crystal	functional	energy of formation [eV per atom]
chalcopyrite MgGeAs2	HSE06+D3	-0.30